We ran GGA-PBEsol on cubic NaAsF₆ (Fm3̄m, no. 225) and found that its volume is 16.6 Å³/atom.